| compound | symmetry | system | theory | V/N [Å³ per atom] |
|---|---|---|---|---|
| indium gallium aluminum nitride (In2GaAlN4) | P1, triclinic | P1 ordering, 56% unlike pairs | PET-OMat-S+D3(BJ) (machine-learned potential) | 13 |